Relaxed structures from a DFT study of the reaction O-SiHCl2* + O3 → O-SiCl2(OOOH)* (oxidant's insertion; following O-H* + SiHCl3 → O-SiHCl2* + HCl; the grafted Si is bonded to one O of the surface) on α-cristobalite SiO2(101) with 4.9 single silanols per nm²

They can include metastable forms and reference structures, such as a clean host or a free molecule. Learned potentials proposed many of the starting structures, and made any amorphous part.

A slab (Cl2H16O67Si33), relaxed in r2SCAN+rVV10 with the first 40 atoms held:
118
Lattice="12.8567 0 0 -2.0524 12.6918 0 0 0 27.5" pbc="T T F"
H 7.08 2.814 6
H 3.353 5.987 6
H -0.375 9.16 6
H 8.755 12.333 6
H 1.73 0.184 6.474
H 10.859 3.357 6.474
H 7.132 6.53 6.474
H 3.405 9.703 6.474
O 5.86 1.102 7.332
O 2.133 4.275 7.332
O 11.262 7.448 7.332
O 7.535 10.621 7.332
Si 6.589 2.542 7.355
Si 2.862 5.715 7.355
Si -0.866 8.888 7.355
Si 8.264 12.061 7.355
Si 2.254 0.294 7.843
O 9.266 0.518 7.774
Si 11.383 3.467 7.843
O 5.539 3.691 7.774
Si 7.656 6.64 7.843
O 1.812 6.864 7.774
Si 3.929 9.813 7.843
O 10.942 10.037 7.774
O 0 2.816 7.898
O 9.129 5.989 7.898
O 5.402 9.162 7.898
O 1.675 12.335 7.898
Si 5.232 0.017 8.345
O 2.383 1.84 8.29
Si 1.505 3.19 8.345
O 11.512 5.013 8.29
Si 10.634 6.363 8.345
O 7.785 8.186 8.29
Si 6.907 9.536 8.345
O 4.058 11.358 8.29
O 7.806 2.577 8.414
O 4.078 5.75 8.414
O 0.351 8.923 8.414
O 9.48 12.096 8.414
Si 10.777 11.237 8.85
Si 9.106 1.722 8.851
O 10.409 2.675 8.864
Si 5.374 4.891 8.85
O 6.679 5.845 8.865
Si 1.651 8.066 8.852
O 2.954 9.022 8.864
O -0.774 12.189 8.865
O 5.271 0.644 9.829
O 1.518 3.83 9.827
O 10.674 6.996 9.826
O 6.927 10.163 9.835
O 5.154 4.302 10.337
O 10.558 10.655 10.341
O 8.922 1.161 10.354
O 1.467 7.508 10.355
O 9.225 5.329 11.25
Si 4.619 0.389 11.277
O 0.145 2.148 11.289
Si 0.897 3.583 11.295
Si 10.034 6.731 11.277
O 5.533 8.478 11.283
Si 6.303 9.9 11.296
O 1.772 11.672 11.252
O 3.605 1.592 11.622
O 9.004 7.933 11.614
O -0.129 4.773 11.66
O 5.284 11.099 11.666
Si 9.444 1.358 11.875
Si 5.693 4.469 11.854
Si 1.975 7.691 11.882
Si 11.097 10.844 11.855
O 7.166 3.831 11.996
O -0.292 10.194 12.006
O 10.907 0.718 12.073
O 3.446 7.058 12.075
O 5.835 6.032 12.249
O -1.623 12.401 12.249
O 9.554 2.913 12.297
O 2.099 9.252 12.3
Si 1.229 10.61 12.349
O 5.791 0.395 12.394
Si 12.447 1.086 12.385
O 2.091 3.61 12.385
Si 8.681 4.269 12.353
O 11.188 6.737 12.401
Si 4.989 7.402 12.373
O 7.484 9.92 12.405
O 8.401 0.571 12.83
Si 3.384 2.722 12.764
O 4.677 3.693 12.842
Si -0.326 5.915 12.802
O 0.934 6.924 12.841
Si 8.812 9.06 12.751
O 10.074 10.064 12.844
Si 5.082 12.274 12.754
O 8.861 4.887 13.844
O 1.368 11.339 13.801
O 12.568 1.7 13.879
O 5.164 8.015 13.87
H 8.702 5.827 13.986
O 8.572 8.228 14.134
H 0.596 1.89 14.216
O 3.042 2.006 14.182
O 4.864 11.617 14.217
H 3.356 1.103 14.304
O -0.454 5.29 14.284
H 6.034 7.908 14.268
H 11.675 4.683 14.448
H 1.789 10.843 14.512
H 8.595 8.676 14.988
H 6.211 9.928 15.565
Si 5.095 10.884 15.611
Cl 3.384 9.895 16.138
O 6.727 7.817 16.792
O 8.404 9.173 16.923
Cl 5.517 12.242 17.064
O 7.491 8.513 17.511

A slab (Cl2H16O67Si33), relaxed in r2SCAN+rVV10 with the first 40 atoms held:
118
Lattice="12.8567 0 0 -2.0524 12.6918 0 0 0 27.5" pbc="T T F"
H 7.08 2.814 6
H 3.353 5.987 6
H -0.375 9.16 6
H 8.755 12.333 6
H 1.73 0.184 6.474
H 10.859 3.357 6.474
H 7.132 6.53 6.474
H 3.405 9.703 6.474
O 5.86 1.102 7.332
O 2.133 4.275 7.332
O 11.262 7.448 7.332
O 7.535 10.621 7.332
Si 6.589 2.542 7.355
Si 2.862 5.715 7.355
Si -0.866 8.888 7.355
Si 8.264 12.061 7.355
Si 2.254 0.294 7.843
O 9.266 0.518 7.774
Si 11.383 3.467 7.843
O 5.539 3.691 7.774
Si 7.656 6.64 7.843
O 1.812 6.864 7.774
Si 3.929 9.813 7.843
O 10.942 10.037 7.774
O 0 2.816 7.898
O 9.129 5.989 7.898
O 5.402 9.162 7.898
O 1.675 12.335 7.898
Si 5.232 0.017 8.345
O 2.383 1.84 8.29
Si 1.505 3.19 8.345
O 11.512 5.013 8.29
Si 10.634 6.363 8.345
O 7.785 8.186 8.29
Si 6.907 9.536 8.345
O 4.058 11.358 8.29
O 7.806 2.577 8.414
O 4.078 5.75 8.414
O 0.351 8.923 8.414
O 9.48 12.096 8.414
Si 10.777 11.238 8.85
Si 9.109 1.722 8.85
O 10.409 2.677 8.863
Si 5.377 4.892 8.855
O 6.68 5.847 8.863
Si 1.647 8.064 8.853
O 2.952 9.018 8.865
O -0.774 12.189 8.865
O 5.249 0.631 9.839
O 1.538 3.839 9.819
O 10.68 7.014 9.816
O 6.916 10.153 9.84
O 1.425 7.494 10.348
O 10.547 10.666 10.341
O 8.942 1.16 10.356
O 5.192 4.316 10.354
O 0.142 2.126 11.226
O 9.208 5.341 11.193
Si 10.002 6.752 11.247
Si 4.607 0.393 11.298
Si 0.883 3.566 11.261
O 5.47 8.519 11.309
Si 6.284 9.915 11.304
O 1.766 11.671 11.3
O 3.599 1.605 11.643
O -0.168 4.742 11.604
O 8.983 7.954 11.581
O 5.3 11.148 11.661
Si 9.446 1.392 11.879
Si 5.679 4.529 11.886
Si 1.923 7.656 11.88
Si 11.071 10.84 11.861
O 3.393 7.021 12.05
O -0.319 10.188 12.008
O 10.91 0.768 12.129
O 7.157 3.919 12.114
O 9.557 2.957 12.258
Si 8.697 4.319 12.348
O 5.788 6.091 12.267
O 2.041 9.212 12.309
O -1.64 12.398 12.265
O 5.787 0.417 12.408
Si 12.467 1.102 12.372
O 2.047 3.61 12.381
O 11.154 6.747 12.382
Si 4.911 7.445 12.395
O 7.453 9.905 12.421
Si 1.203 10.59 12.369
Si -0.393 5.872 12.746
O 8.389 0.631 12.836
Si 3.362 2.752 12.765
O 4.645 3.732 12.843
O 0.885 6.857 12.834
Si 8.785 9.05 12.759
O 10.04 10.067 12.837
Si 5.089 12.307 12.761
O -0.154 1.793 13.829
O 8.905 5.043 13.797
O 1.352 11.299 13.825
O 4.952 8.055 13.89
H 9.807 5.012 14.149
H 0.753 1.753 14.166
O 2.977 2.082 14.196
O -0.757 5.155 14.162
H 8.619 7.327 14.175
O 8.569 8.291 14.179
O 4.925 11.618 14.221
H -0.394 4.275 14.319
H 5.76 8.432 14.252
H 3.528 1.364 14.528
H 1.557 10.745 14.584
O 8.013 10.79 15.514
Si 4.477 11.732 15.751
Cl 5.472 0.768 16.057
O 6.668 9.232 16.166
Cl 3.295 10.144 16.249
O 7.713 9.921 16.373
H 5.627 11.754 16.658

A slab (Cl2H16O67Si33), relaxed in r2SCAN+rVV10 with the first 40 atoms held:
118
Lattice="12.8567 0 0 -2.0524 12.6918 0 0 0 27.5" pbc="T T F"
H 7.08 2.814 6
H 3.353 5.987 6
H -0.375 9.16 6
H 8.755 12.333 6
H 1.73 0.184 6.474
H 10.859 3.357 6.474
H 7.132 6.53 6.474
H 3.405 9.703 6.474
O 5.86 1.102 7.332
O 2.133 4.275 7.332
O 11.262 7.448 7.332
O 7.535 10.621 7.332
Si 6.589 2.542 7.355
Si 2.862 5.715 7.355
Si -0.866 8.888 7.355
Si 8.264 12.061 7.355
Si 2.254 0.294 7.843
O 9.266 0.518 7.774
Si 11.383 3.467 7.843
O 5.539 3.691 7.774
Si 7.656 6.64 7.843
O 1.812 6.864 7.774
Si 3.929 9.813 7.843
O 10.942 10.037 7.774
O 0 2.816 7.898
O 9.129 5.989 7.898
O 5.402 9.162 7.898
O 1.675 12.335 7.898
Si 5.232 0.017 8.345
O 2.383 1.84 8.29
Si 1.505 3.19 8.345
O 11.512 5.013 8.29
Si 10.634 6.363 8.345
O 7.785 8.186 8.29
Si 6.907 9.536 8.345
O 4.058 11.358 8.29
O 7.806 2.577 8.414
O 4.078 5.75 8.414
O 0.351 8.923 8.414
O 9.48 12.096 8.414
Si 9.109 1.722 8.85
Si 10.778 11.238 8.849
O 10.409 2.677 8.863
Si 5.377 4.892 8.856
O 6.679 5.848 8.863
Si 1.645 8.064 8.851
O 2.953 9.016 8.866
O -0.773 12.191 8.865
O 5.249 0.635 9.837
O 1.542 3.845 9.815
O 10.686 7.015 9.814
O 6.915 10.135 9.851
O 1.4 7.49 10.34
O 10.557 10.666 10.34
O 8.944 1.16 10.356
O 5.196 4.317 10.356
O 0.154 2.125 11.216
O 9.207 5.348 11.19
Si 10.009 6.754 11.246
Si 4.618 0.39 11.299
Si 0.89 3.567 11.257
Si 6.302 9.905 11.328
O 1.796 11.659 11.306
O 5.475 8.518 11.353
O -0.167 4.736 11.604
O 8.998 7.963 11.578
O 3.598 1.59 11.652
O 5.326 11.144 11.692
Si 9.46 1.398 11.873
Si 5.684 4.523 11.889
Si 1.921 7.637 11.864
Si 11.092 10.845 11.857
O 3.387 6.984 11.985
O -0.299 10.191 12.003
O 10.923 0.77 12.117
O 7.164 3.917 12.113
O 9.573 2.964 12.246
Si 8.704 4.322 12.344
O 5.784 6.083 12.284
O 2.055 9.19 12.301
O -1.621 12.403 12.259
O 5.808 0.429 12.397
Si 12.48 1.103 12.364
O 2.056 3.61 12.374
O 11.16 6.743 12.381
Si 4.884 7.424 12.4
O 7.472 9.89 12.447
Si 1.227 10.574 12.369
Si -0.391 5.864 12.746
O 8.407 0.645 12.841
Si 3.365 2.746 12.766
O 4.655 3.715 12.844
O 0.891 6.845 12.833
Si 8.819 9.047 12.769
O 10.061 10.078 12.836
Si 5.106 12.322 12.768
O -0.145 1.796 13.821
O 8.916 5.041 13.795
O 1.387 11.273 13.829
O 4.831 7.995 13.906
H 9.819 5.008 14.145
H 0.761 1.757 14.16
O 2.966 2.088 14.199
O -0.757 5.147 14.162
H 8.671 7.312 14.162
O 8.667 8.278 14.19
O 4.929 11.665 14.242
H -0.397 4.266 14.316
H 5.557 8.488 14.307
H 3.531 1.392 14.554
H 1.58 10.712 14.586
O 6.633 9.635 15.485
Si 4.523 11.88 15.775
Cl 5.524 0.929 16.002
Cl 3.354 10.315 16.381
O 6.962 9.008 16.547
H 5.69 11.941 16.659
O 7.779 9.58 17.31

A slab (Cl2H16O67Si33), relaxed in r2SCAN+rVV10 with the first 40 atoms held:
118
Lattice="12.8567 0 0 -2.0524 12.6918 0 0 0 27.5" pbc="T T F"
H 7.08 2.814 6
H 3.353 5.987 6
H -0.375 9.16 6
H 8.755 12.333 6
H 1.73 0.184 6.474
H 10.859 3.357 6.474
H 7.132 6.53 6.474
H 3.405 9.703 6.474
O 5.86 1.102 7.332
O 2.133 4.275 7.332
O 11.262 7.448 7.332
O 7.535 10.621 7.332
Si 6.589 2.542 7.355
Si 2.862 5.715 7.355
Si -0.866 8.888 7.355
Si 8.264 12.061 7.355
Si 2.254 0.294 7.843
O 9.266 0.518 7.774
Si 11.383 3.467 7.843
O 5.539 3.691 7.774
Si 7.656 6.64 7.843
O 1.812 6.864 7.774
Si 3.929 9.813 7.843
O 10.942 10.037 7.774
O 0 2.816 7.898
O 9.129 5.989 7.898
O 5.402 9.162 7.898
O 1.675 12.335 7.898
Si 5.232 0.017 8.345
O 2.383 1.84 8.29
Si 1.505 3.19 8.345
O 11.512 5.013 8.29
Si 10.634 6.363 8.345
O 7.785 8.186 8.29
Si 6.907 9.536 8.345
O 4.058 11.358 8.29
O 7.806 2.577 8.414
O 4.078 5.75 8.414
O 0.351 8.923 8.414
O 9.48 12.096 8.414
Si 9.109 1.722 8.847
Si 10.776 11.236 8.849
O 10.408 2.678 8.863
Si 5.378 4.891 8.853
O 6.679 5.848 8.863
Si 1.65 8.066 8.856
O 2.953 9.021 8.864
O -0.775 12.189 8.866
O 5.251 0.64 9.835
O 1.529 3.83 9.825
O 10.663 7.015 9.818
O 6.912 10.172 9.828
O 8.947 1.147 10.348
O 5.197 4.297 10.344
O 10.535 10.655 10.334
O 1.463 7.503 10.359
O 9.198 5.357 11.217
Si 4.597 0.41 11.29
O 0.112 2.15 11.256
Si 0.874 3.58 11.272
Si 9.99 6.769 11.257
O 5.477 8.54 11.301
Si 6.273 9.947 11.29
O 1.745 11.695 11.281
O 3.594 1.628 11.63
O -0.156 4.775 11.611
O 8.973 7.971 11.602
O 5.274 11.171 11.633
Si 9.44 1.388 11.869
Si 5.685 4.524 11.873
Si 1.943 7.692 11.897
Si 11.065 10.835 11.852
O -0.323 10.189 11.989
O 7.158 3.91 12.12
O 3.414 7.077 12.124
O 10.896 0.759 12.156
O 9.561 2.954 12.234
O 5.804 6.093 12.214
O -1.645 12.398 12.235
O 2.047 9.252 12.312
O 5.768 0.43 12.411
Si 12.458 1.095 12.382
O 2.038 3.615 12.395
Si 8.698 4.314 12.358
O 11.151 6.772 12.384
Si 4.957 7.457 12.399
O 7.456 9.978 12.39
Si 1.189 10.619 12.36
Si -0.388 5.91 12.746
O 8.373 0.637 12.824
Si 3.363 2.764 12.765
O 4.64 3.752 12.838
O 0.89 6.896 12.836
Si 8.755 9.09 12.756
O 10.045 10.063 12.841
Si 5.069 12.312 12.753
O 8.919 4.998 13.821
O 1.307 11.344 13.809
O -0.157 1.739 13.858
O 5.135 8.046 13.895
H 0.755 1.71 14.181
O 2.999 2.085 14.197
H 9.821 4.951 14.168
O -0.754 5.21 14.171
H 6.038 8.185 14.208
O 8.403 8.369 14.171
O 4.908 11.6 14.198
H 8.727 7.472 14.307
H -0.301 4.392 14.401
H 3.562 1.374 14.524
H 1.587 10.816 14.565
O 8.018 11.879 14.943
O 10.182 0.389 15.317
O 9.113 1.011 15.602
Si 4.492 11.669 15.74
Cl 5.582 0.744 16.122
Cl 3.197 10.134 16.159
H 5.63 11.525 16.647

A slab (Cl2H16O64Si33), relaxed in r2SCAN+rVV10 with the first 40 atoms held:
115
Lattice="12.8567 0 0 -2.0524 12.6918 0 0 0 27.5" pbc="T T F"
H 7.08 2.814 6
H 3.353 5.987 6
H -0.375 9.16 6
H 8.755 12.333 6
H 1.73 0.184 6.474
H 10.859 3.357 6.474
H 7.132 6.53 6.474
H 3.405 9.703 6.474
O 5.86 1.102 7.332
O 2.133 4.275 7.332
O 11.262 7.448 7.332
O 7.535 10.621 7.332
Si 6.589 2.542 7.355
Si 2.862 5.715 7.355
Si -0.866 8.888 7.355
Si 8.264 12.061 7.355
Si 2.254 0.294 7.843
O 9.266 0.518 7.774
Si 11.383 3.467 7.843
O 5.539 3.691 7.774
Si 7.656 6.64 7.843
O 1.812 6.864 7.774
Si 3.929 9.813 7.843
O 10.942 10.037 7.774
O 0 2.816 7.898
O 9.129 5.989 7.898
O 5.402 9.162 7.898
O 1.675 12.335 7.898
Si 5.232 0.017 8.345
O 2.383 1.84 8.29
Si 1.505 3.19 8.345
O 11.512 5.013 8.29
Si 10.634 6.363 8.345
O 7.785 8.186 8.29
Si 6.907 9.536 8.345
O 4.058 11.358 8.29
O 7.806 2.577 8.414
O 4.078 5.75 8.414
O 0.351 8.923 8.414
O 9.48 12.096 8.414
Si 10.778 11.238 8.846
Si 9.109 1.72 8.85
O 10.408 2.677 8.863
Si 5.377 4.892 8.854
O 6.679 5.848 8.864
Si 1.647 8.064 8.851
O 2.952 9.018 8.866
O -0.772 12.19 8.865
O 5.249 0.628 9.84
O 1.551 3.842 9.817
O 10.65 7.008 9.823
O 6.931 10.161 9.834
O 8.946 1.138 10.348
O 1.42 7.494 10.344
O 10.56 10.659 10.335
O 5.187 4.321 10.354
O 0.164 2.118 11.209
Si 4.641 0.384 11.312
Si 0.903 3.557 11.261
O 9.238 5.339 11.261
Si 10.018 6.756 11.285
O 5.497 8.503 11.285
Si 6.314 9.9 11.298
O 1.838 11.643 11.344
O -0.146 4.728 11.616
O 3.615 1.575 11.671
O 9.006 7.955 11.656
O 5.298 11.107 11.666
Si -1.75 10.839 11.845
Si 9.476 1.362 11.864
Si 5.702 4.504 11.88
Si 1.949 7.634 11.866
O 3.427 7.005 11.99
O -0.288 10.166 11.985
O 10.944 0.735 12.089
O 7.174 3.877 12.067
O 9.581 2.924 12.237
O -1.582 12.397 12.238
Si 12.495 1.085 12.348
O 5.811 6.063 12.291
O 2.075 9.185 12.322
O 5.838 0.425 12.401
O 2.067 3.585 12.382
Si 8.707 4.278 12.37
O 11.209 6.758 12.378
Si 4.944 7.419 12.36
O 7.478 9.91 12.414
Si 1.227 10.561 12.376
O 8.439 0.583 12.832
Si 3.385 2.738 12.778
O 4.671 3.711 12.844
Si -0.36 5.861 12.755
O 0.936 6.829 12.836
Si 8.821 9.088 12.808
O 10.082 10.097 12.841
Si 5.122 12.284 12.752
O -0.145 1.77 13.812
O 1.349 11.253 13.847
O 8.826 4.912 13.856
O 5.118 8.002 13.867
H 4.863 8.914 14.032
H 0.756 1.734 14.162
O 3.009 2.094 14.224
H 9.711 5.062 14.208
O -0.71 5.158 14.178
O 4.927 11.581 14.212
H -0.398 4.257 14.317
O 8.712 8.454 14.287
H 8.031 7.795 14.446
H 3.628 1.468 14.614
H 0.97 10.783 14.593
Si 4.85 12.028 15.761
Cl 5.829 1.073 15.932
H 4.187 10.974 16.534
Cl 6.711 12.354 16.494

A slab (Cl2H16O67Si33), relaxed in r2SCAN+rVV10 with the first 40 atoms held:
118
Lattice="12.8567 0 0 -2.0524 12.6918 0 0 0 27.5" pbc="T T F"
H 7.08 2.814 6
H 3.353 5.987 6
H -0.375 9.16 6
H 8.755 12.333 6
H 1.73 0.184 6.474
H 10.859 3.357 6.474
H 7.132 6.53 6.474
H 3.405 9.703 6.474
O 5.86 1.102 7.332
O 2.133 4.275 7.332
O 11.262 7.448 7.332
O 7.535 10.621 7.332
Si 6.589 2.542 7.355
Si 2.862 5.715 7.355
Si -0.866 8.888 7.355
Si 8.264 12.061 7.355
Si 2.254 0.294 7.843
O 9.266 0.518 7.774
Si 11.383 3.467 7.843
O 5.539 3.691 7.774
Si 7.656 6.64 7.843
O 1.812 6.864 7.774
Si 3.929 9.813 7.843
O 10.942 10.037 7.774
O 0 2.816 7.898
O 9.129 5.989 7.898
O 5.402 9.162 7.898
O 1.675 12.335 7.898
Si 5.232 0.017 8.345
O 2.383 1.84 8.29
Si 1.505 3.19 8.345
O 11.512 5.013 8.29
Si 10.634 6.363 8.345
O 7.785 8.186 8.29
Si 6.907 9.536 8.345
O 4.058 11.358 8.29
O 7.806 2.577 8.414
O 4.078 5.75 8.414
O 0.351 8.923 8.414
O 9.48 12.096 8.414
Si 9.109 1.721 8.849
O 10.408 2.678 8.864
Si 5.378 4.892 8.854
O 6.679 5.849 8.864
Si 1.649 8.065 8.852
O 2.954 9.018 8.865
Si 10.777 11.237 8.853
O -0.774 12.19 8.865
O 5.243 0.634 9.837
O 1.536 3.835 9.821
O 10.667 7.011 9.819
O 6.914 10.175 9.828
O 8.937 1.15 10.349
O 1.446 7.492 10.35
O 10.55 10.663 10.344
O 5.196 4.32 10.355
O 0.139 2.127 11.232
O 9.204 5.341 11.212
Si 4.595 0.395 11.294
Si 0.881 3.566 11.265
Si 9.995 6.754 11.257
O 5.486 8.512 11.266
Si 6.275 9.929 11.284
O 1.746 11.678 11.294
O 3.595 1.613 11.64
O -0.166 4.748 11.604
O 8.976 7.955 11.598
O 5.26 11.131 11.65
Si 9.442 1.377 11.872
Si 5.683 4.521 11.889
Si 1.921 7.672 11.886
Si 11.069 10.834 11.87
O -0.32 10.19 12.024
O 10.906 0.756 12.118
O 7.158 3.915 12.125
O 3.401 7.06 12.098
O 9.554 2.942 12.248
O 5.793 6.089 12.268
O 2.047 9.228 12.305
O -1.646 12.393 12.271
O 5.778 0.417 12.4
Si 12.461 1.097 12.374
O 2.045 3.613 12.386
Si 8.702 4.307 12.361
O 11.154 6.754 12.385
Si 4.938 7.45 12.361
O 7.446 9.945 12.394
Si 1.199 10.606 12.385
Si -0.393 5.877 12.747
O 8.384 0.608 12.821
Si 3.36 2.753 12.77
O 4.641 3.738 12.845
O 0.887 6.864 12.83
Si 8.756 9.068 12.757
O 10.035 10.054 12.84
Si 5.073 12.296 12.751
O -0.171 1.789 13.832
O 8.921 5.005 13.818
O 1.362 11.301 13.838
O 5.068 8.118 13.85
H 0.726 1.733 14.189
O 2.981 2.082 14.201
H 9.821 4.955 14.172
O -0.754 5.161 14.163
H 5.96 8.269 14.191
O 8.394 8.343 14.166
O 4.904 11.601 14.212
H -0.375 4.292 14.334
H 8.718 7.446 14.306
H 3.526 1.36 14.532
H 1.728 10.761 14.553
H 3.704 8.991 14.677
O 2.935 9.201 15.258
Si 4.564 12.038 15.721
Cl 6.033 1.29 15.797
O 3.225 11.251 16.289
O 3.553 9.805 16.362
Cl 6.172 11.704 16.886

A slab (Cl2H16O67Si33), relaxed in r2SCAN+rVV10 with the first 40 atoms held:
118
Lattice="12.8567 0 0 -2.0524 12.6918 0 0 0 27.5" pbc="T T F"
H 7.08 2.814 6
H 3.353 5.987 6
H -0.375 9.16 6
H 8.755 12.333 6
H 1.73 0.184 6.474
H 10.859 3.357 6.474
H 7.132 6.53 6.474
H 3.405 9.703 6.474
O 5.86 1.102 7.332
O 2.133 4.275 7.332
O 11.262 7.448 7.332
O 7.535 10.621 7.332
Si 6.589 2.542 7.355
Si 2.862 5.715 7.355
Si -0.866 8.888 7.355
Si 8.264 12.061 7.355
Si 2.254 0.294 7.843
O 9.266 0.518 7.774
Si 11.383 3.467 7.843
O 5.539 3.691 7.774
Si 7.656 6.64 7.843
O 1.812 6.864 7.774
Si 3.929 9.813 7.843
O 10.942 10.037 7.774
O 0 2.816 7.898
O 9.129 5.989 7.898
O 5.402 9.162 7.898
O 1.675 12.335 7.898
Si 5.232 0.017 8.345
O 2.383 1.84 8.29
Si 1.505 3.19 8.345
O 11.512 5.013 8.29
Si 10.634 6.363 8.345
O 7.785 8.186 8.29
Si 6.907 9.536 8.345
O 4.058 11.358 8.29
O 7.806 2.577 8.414
O 4.078 5.75 8.414
O 0.351 8.923 8.414
O 9.48 12.096 8.414
Si 9.11 1.724 8.846
Si 1.642 8.062 8.849
Si 10.779 11.238 8.849
O 10.41 2.679 8.862
Si 5.377 4.893 8.857
O 6.679 5.849 8.862
O 2.952 9.013 8.867
O -0.773 12.19 8.865
O 5.267 0.616 9.847
O 1.545 3.837 9.819
O 10.69 7.027 9.809
O 6.907 10.118 9.859
O 1.364 7.484 10.328
O 10.557 10.666 10.342
O 8.955 1.164 10.35
O 5.2 4.32 10.358
O 0.168 2.109 11.221
O 9.211 5.356 11.171
Si 10.021 6.756 11.241
Si 4.633 0.364 11.307
Si 0.903 3.551 11.265
Si 6.301 9.902 11.341
O 1.804 11.636 11.305
O 5.471 8.523 11.409
O 3.612 1.567 11.647
O -0.158 4.713 11.621
O 9.008 7.961 11.589
O 5.346 11.16 11.698
Si 1.921 7.61 11.84
Si 9.472 1.417 11.864
Si 5.69 4.522 11.892
O 3.385 6.948 11.887
Si 11.102 10.838 11.855
O -0.293 10.176 11.993
O 10.926 0.77 12.116
O 7.176 3.924 12.104
O 9.596 2.984 12.23
Si 8.715 4.333 12.331
O 5.78 6.079 12.302
O 2.062 9.162 12.285
O -1.615 12.393 12.266
O 5.794 0.385 12.438
Si 12.484 1.094 12.369
O 2.072 3.586 12.381
O 11.175 6.737 12.37
Si 4.848 7.401 12.41
O 7.484 9.893 12.449
Si 1.237 10.545 12.359
O 8.396 0.696 12.822
Si 3.384 2.722 12.763
O 4.669 3.696 12.839
Si -0.383 5.854 12.75
O 0.908 6.823 12.83
Si 8.829 9.054 12.768
O 10.077 10.072 12.843
Si 5.129 12.333 12.784
O -0.147 1.781 13.828
O 8.93 5.069 13.774
O 1.395 11.234 13.826
O 4.65 7.916 13.912
H 9.822 5.006 14.145
H 8.695 7.295 14.122
H 0.757 1.747 14.171
O 3.008 2.041 14.194
O -0.767 5.16 14.172
O 8.684 8.262 14.19
O 5.028 11.709 14.281
H -0.386 4.296 14.365
H 3.493 1.252 14.455
H 5.257 8.395 14.489
H 1.519 10.652 14.579
Cl 7.904 11.642 15.279
Si 5.918 11.35 15.567
H 7.803 8.456 15.804
O 5.594 9.746 15.805
O 7.106 8.127 16.416
O 6.508 9.265 16.904
Cl 5.322 12.44 17.159

A slab (Cl2H16O67Si33), relaxed in r2SCAN+rVV10 with the first 40 atoms held:
118
Lattice="12.8567 0 0 -2.0524 12.6918 0 0 0 27.5" pbc="T T F"
H 7.08 2.814 6
H 3.353 5.987 6
H -0.375 9.16 6
H 8.755 12.333 6
H 1.73 0.184 6.474
H 10.859 3.357 6.474
H 7.132 6.53 6.474
H 3.405 9.703 6.474
O 5.86 1.102 7.332
O 2.133 4.275 7.332
O 11.262 7.448 7.332
O 7.535 10.621 7.332
Si 6.589 2.542 7.355
Si 2.862 5.715 7.355
Si -0.866 8.888 7.355
Si 8.264 12.061 7.355
Si 2.254 0.294 7.843
O 9.266 0.518 7.774
Si 11.383 3.467 7.843
O 5.539 3.691 7.774
Si 7.656 6.64 7.843
O 1.812 6.864 7.774
Si 3.929 9.813 7.843
O 10.942 10.037 7.774
O 0 2.816 7.898
O 9.129 5.989 7.898
O 5.402 9.162 7.898
O 1.675 12.335 7.898
Si 5.232 0.017 8.345
O 2.383 1.84 8.29
Si 1.505 3.19 8.345
O 11.512 5.013 8.29
Si 10.634 6.363 8.345
O 7.785 8.186 8.29
Si 6.907 9.536 8.345
O 4.058 11.358 8.29
O 7.806 2.577 8.414
O 4.078 5.75 8.414
O 0.351 8.923 8.414
O 9.48 12.096 8.414
Si 9.109 1.722 8.848
O 10.408 2.679 8.863
Si 5.377 4.889 8.851
O 6.677 5.849 8.865
Si 1.65 8.066 8.856
O 2.955 9.019 8.864
Si 10.776 11.237 8.853
O -0.774 12.189 8.865
O 5.246 0.633 9.838
O 1.533 3.851 9.811
O 10.675 7.012 9.818
O 6.898 10.174 9.831
O 8.945 1.15 10.349
O 5.191 4.278 10.336
O 10.544 10.667 10.345
O 1.461 7.515 10.365
O 0.152 2.13 11.222
O 9.188 5.358 11.204
Si 4.606 0.389 11.299
Si 0.88 3.576 11.253
Si 9.996 6.76 11.253
O 5.479 8.532 11.301
Si 6.278 9.943 11.3
O 1.78 11.659 11.297
O 3.589 1.596 11.646
O -0.173 4.751 11.597
O 8.987 7.971 11.588
O 5.281 11.152 11.692
Si 9.457 1.395 11.866
Si 5.685 4.491 11.864
Si 1.928 7.682 11.908
Si 11.074 10.84 11.866
O -0.313 10.197 12.003
O 10.918 0.768 12.118
O 7.163 3.892 12.108
O 3.405 7.067 12.13
O 9.579 2.963 12.225
O 5.798 6.067 12.191
Si 8.7 4.311 12.346
O -1.64 12.398 12.267
O 5.787 0.429 12.408
Si 12.474 1.106 12.369
O 2.057 3.637 12.358
O 11.149 6.751 12.387
Si 4.955 7.426 12.365
O 2.041 9.231 12.363
O 7.465 9.96 12.391
Si 1.197 10.613 12.397
Si -0.395 5.874 12.745
O 8.396 0.649 12.827
Si 3.35 2.754 12.756
O 4.647 3.719 12.837
O 0.884 6.861 12.833
Si 8.768 9.076 12.753
O 10.052 10.055 12.847
Si 5.092 12.331 12.779
O -0.149 1.807 13.821
O 8.909 5.004 13.808
O 1.287 11.346 13.835
O 5.167 7.995 13.88
H 0.759 1.774 14.158
O 2.919 2.103 14.182
H 9.804 4.947 14.169
O -0.75 5.151 14.159
H 6.085 8.141 14.154
O 8.395 8.336 14.153
H -0.393 4.269 14.31
H 8.74 7.448 14.298
O 4.943 11.682 14.262
H 3.45 1.379 14.535
H 1.751 10.959 14.592
H 4.244 8.704 15.32
Si 4.342 11.965 15.723
Cl 5.574 1.141 15.761
O 3.027 10.982 15.994
O 4.506 9.174 16.141
O 3.337 9.694 16.677
Cl 5.741 11.84 17.155
